DFT results

V2CsP5O16 (Pc)
functional: r2SCAN+U shifted to the HSE06 gap
RI (long-wavelength limit): 1.61
high-frequency dielectric constant: 2.60
RI at 589 nm: 1.63
long-wavelength Δn: 0.018
birefringence (λ = 589 nm): 0.020
Abbe coefficient: 46

SmPr2Rb3Se6 (C2/m)
functional: r2SCAN+rVV10 shifted to the HSE06 gap
RI (long-wavelength limit): 2.27
high-frequency dielectric constant: 5.18
RI at 589 nm: 2.43
long-wavelength Δn: 0.125
birefringence (λ = 589 nm): 0.175
Abbe coefficient: 9.6

Zn3NaCsO4 (Cm)
functional: r2SCAN shifted to the HSE06 gap
RI (long-wavelength limit): 1.89
high-frequency dielectric constant: 3.59
RI at 589 nm: 1.95
long-wavelength Δn: 0.034
birefringence (λ = 589 nm): 0.043
Abbe coefficient: 19

ordered Hg0.5Cd0.5Te (Pbcn)
functional: r2SCAN+rVV10 shifted to the HSE06 gap
RI (long-wavelength limit): 2.96
high-frequency dielectric constant: 8.79
RI at 589 nm: 3.49
long-wavelength Δn: 0.361
birefringence (λ = 589 nm): 0.591
direct absorption edge (α = 1 μm⁻¹): 2.13 eV

BaZr4As6O24 (R-3)
functional: r2SCAN shifted to the HSE06 gap
RI (long-wavelength limit): 1.71
high-frequency dielectric constant: 2.92
RI at 589 nm: 1.73
long-wavelength Δn: 0.023
birefringence (λ = 589 nm): 0.024
Abbe coefficient: 46

niobium titanium phosphate (R3c)
functional: r2SCAN shifted to the HSE06 gap
RI (long-wavelength limit): 1.81
high-frequency dielectric constant: 3.28
RI at 589 nm: 1.86
long-wavelength Δn: 0.019
birefringence (λ = 589 nm): 0.022
Abbe coefficient: 23

HfSc2CaO6 (R3)
functional: r2SCAN shifted to the HSE06 gap
RI (long-wavelength limit): 1.95
high-frequency dielectric constant: 3.80
RI at 589 nm: 1.98
long-wavelength Δn: 0.049
birefringence (λ = 589 nm): 0.052
Abbe coefficient: 44

PaCsSe3 (Pm-3m)
functional: r2SCAN shifted to the HSE06 gap with spin–orbit coupling
RI (long-wavelength limit): 2.87
high-frequency dielectric constant: 8.25
RI at 589 nm: 3.10
direct absorption edge (α = 1 μm⁻¹): 1.24 eV
calculated absorption threshold measured from the band-gap energy: 0.00 eV
direct absorption edge (α = 10 μm⁻¹): 1.39 eV

alpha-BeI2 (Ibam)
functional: r2SCAN+rVV10 shifted to the HSE06 gap
RI (long-wavelength limit): 1.99
high-frequency dielectric constant: 3.95
RI at 589 nm: 2.04
long-wavelength Δn: 0.072
birefringence (λ = 589 nm): 0.079
Abbe coefficient: 28
measured: refractive index = 1.988 (orthorhombic, at 589 nm, greatest principal value)

C3H4N4O2 (P2_1/c)
functional: r2SCAN+rVV10 shifted to the HSE06 gap
RI (long-wavelength limit): 1.64
high-frequency dielectric constant: 2.70
RI at 589 nm: 1.66
long-wavelength Δn: 0.195
birefringence (λ = 589 nm): 0.205
Abbe coefficient: 53

ErH3S3O12-II
functional: r2SCAN shifted to the HSE06 gap
RI (long-wavelength limit): 1.59
high-frequency dielectric constant: 2.54
RI at 589 nm: 1.60
long-wavelength Δn: 0.036
birefringence (λ = 589 nm): 0.037
Abbe coefficient: 82

CrScKBr6 (C2/c)
functional: r2SCAN+U+rVV10 shifted to the HSE06 gap
RI (long-wavelength limit): 1.81
high-frequency dielectric constant: 3.26
RI at 589 nm: 1.85
long-wavelength Δn: 0.062
birefringence (λ = 589 nm): 0.075
Abbe coefficient: 24

In2ScTlBr6 (R-3)
functional: r2SCAN+rVV10 shifted to the HSE06 gap
RI (long-wavelength limit): 2.14
high-frequency dielectric constant: 4.58
RI at 589 nm: 2.26
long-wavelength Δn: 0.020
birefringence (λ = 589 nm): 0.019
Abbe coefficient: 12

VIn2MnCl6 (P-1)
functional: r2SCAN+U shifted to the HSE06 gap
RI (long-wavelength limit): 2.01
high-frequency dielectric constant: 4.06
RI at 589 nm: 2.08
long-wavelength Δn: 0.010
birefringence (λ = 589 nm): 0.008
Abbe coefficient: 21

UGeCl6 (R-3)
functional: r2SCAN+U shifted to the HSE06 gap
RI (long-wavelength limit): 1.98
high-frequency dielectric constant: 3.92
RI at 589 nm: 2.06
long-wavelength Δn: 0.016
birefringence (λ = 589 nm): 0.018
direct absorption edge (α = 1 μm⁻¹): 2.77 eV

C10H12AgF4N2NbO3 (Cmme)
functional: r2SCAN+rVV10 shifted to the HSE06 gap
RI (long-wavelength limit): 1.72
high-frequency dielectric constant: 2.97
RI at 589 nm: 1.76
long-wavelength Δn: 0.178
birefringence (λ = 589 nm): 0.202
Abbe coefficient: 26

Hg3AsS4Cl (P63mc)
functional: r2SCAN shifted to the HSE06 gap
RI (long-wavelength limit): 2.54
high-frequency dielectric constant: 6.43
RI at 589 nm: 2.76
long-wavelength Δn: 0.340
birefringence (λ = 589 nm): 0.446
direct absorption edge (α = 1 μm⁻¹): 2.75 eV

PaLaSr2N4 (P2/m)
functional: r2SCAN shifted to the HSE06 gap
RI (long-wavelength limit): 2.55
high-frequency dielectric constant: 6.48
RI at 589 nm: 2.88
long-wavelength Δn: 0.173
birefringence (λ = 589 nm): 0.234
direct absorption edge (α = 1 μm⁻¹): 2.01 eV

C10H6Cl2N2S2 (P-1)
functional: r2SCAN+rVV10 shifted to the HSE06 gap
RI (long-wavelength limit): 1.99
high-frequency dielectric constant: 3.94
RI at 589 nm: 2.09
long-wavelength Δn: 0.558
birefringence (λ = 589 nm): 0.700
Abbe coefficient: 11

SnMgY2O6 (R3)
functional: r2SCAN shifted to the HSE06 gap
RI (long-wavelength limit): 1.90
high-frequency dielectric constant: 3.60
RI at 589 nm: 1.93
long-wavelength Δn: 0.041
birefringence (λ = 589 nm): 0.042
Abbe coefficient: 45

RbTi2Cl7 (P21/m)
functional: r2SCAN+U+rVV10 shifted to the HSE06 gap
RI (long-wavelength limit): 1.86
high-frequency dielectric constant: 3.45
RI at 589 nm: 1.91
long-wavelength Δn: 0.103
birefringence (λ = 589 nm): 0.137
Abbe coefficient: 16

Ca3S2Cl2 (C2/m)
functional: r2SCAN+rVV10 shifted to the HSE06 gap
RI (long-wavelength limit): 1.88
high-frequency dielectric constant: 3.52
RI at 589 nm: 1.92
long-wavelength Δn: 0.066
birefringence (λ = 589 nm): 0.078
Abbe coefficient: 26

ScNbIr2Bi2 (Pmn21)
functional: r2SCAN shifted to the HSE06 gap
RI (long-wavelength limit): 4.24
high-frequency dielectric constant: 18.0
RI at 589 nm: 5.51
long-wavelength Δn: 0.039
birefringence (λ = 589 nm): 0.217
direct absorption edge (α = 1 μm⁻¹): 1.04 eV

RbS2AtO8 (C2/m)
functional: r2SCAN shifted to the HSE06 gap
RI (long-wavelength limit): 1.71
high-frequency dielectric constant: 2.92
RI at 589 nm: 1.75
long-wavelength Δn: 0.275
birefringence (λ = 589 nm): 0.312
Abbe coefficient: 25

RhNiTeO6 (P4_2nm)
functional: r2SCAN+U shifted to the HSE06 gap
RI (long-wavelength limit): 2.77
high-frequency dielectric constant: 7.65
RI at 589 nm: 1.90
long-wavelength Δn: 0.192
birefringence (λ = 589 nm): 0.421
direct absorption edge (α = 1 μm⁻¹): 1.57 eV

CrSr2BaF8 (P-1)
functional: r2SCAN+U shifted to the HSE06 gap
RI (long-wavelength limit): 1.48
high-frequency dielectric constant: 2.20
RI at 589 nm: 1.49
long-wavelength Δn: 0.014
birefringence (λ = 589 nm): 0.014
Abbe coefficient: 86

AlSrSbO5 (C2/c)
functional: r2SCAN shifted to the HSE06 gap
RI (long-wavelength limit): 1.76
high-frequency dielectric constant: 3.09
RI at 589 nm: 1.78
long-wavelength Δn: 0.030
birefringence (λ = 589 nm): 0.030
Abbe coefficient: 51

HgTl2SiTe4 (I-42m)
functional: r2SCAN+rVV10 shifted to the HSE06 gap
RI (long-wavelength limit): 3.48
high-frequency dielectric constant: 12.1
RI at 589 nm: 4.06
long-wavelength Δn: 0.156
birefringence (λ = 589 nm): 1.351
direct absorption edge (α = 1 μm⁻¹): 1.17 eV

C12H16N2O4 (P2_1/c)
functional: r2SCAN+rVV10 shifted to the HSE06 gap
RI (long-wavelength limit): 1.73
high-frequency dielectric constant: 2.99
RI at 589 nm: 1.77
long-wavelength Δn: 0.306
birefringence (λ = 589 nm): 0.355
Abbe coefficient: 24

CdK2Cl4 (Pbam)
functional: r2SCAN+rVV10 shifted to the HSE06 gap
RI (long-wavelength limit): 1.67
high-frequency dielectric constant: 2.79
RI at 589 nm: 1.69
long-wavelength Δn: 0.012
birefringence (λ = 589 nm): 0.013
Abbe coefficient: 42

Nb2ThSrO8 (I-4)
functional: r2SCAN shifted to the HSE06 gap
RI (long-wavelength limit): 2.05
high-frequency dielectric constant: 4.19
RI at 589 nm: 2.09
long-wavelength Δn: 0.063
birefringence (λ = 589 nm): 0.068
Abbe coefficient: 37

CrBaSi4O10 (P4/ncc)
functional: r2SCAN+U shifted to the HSE06 gap
RI (long-wavelength limit): 1.60
high-frequency dielectric constant: 2.58
RI at 589 nm: 1.62
long-wavelength Δn: 0.013
birefringence (λ = 589 nm): 0.016
Abbe coefficient: 58